[r2SCAN ΔSCF on r2SCAN+rVV10 geometries] (101) surface of α-cristobalite SiO2 with a single-silanol density of 4.9 nm⁻², C atom (in a molecule with no bond to the surface; bonded to 2 H, C and S) of intact adsorbed BuSH, areal coverage of 0.61 per square nanometer (remark: its lab check passed, but had no case like this): C 1s XPS peak position on a binding-energy scale zeroed at the adsorbate-free surface's vacuum level and calibrated with one measured line = 291.00 eV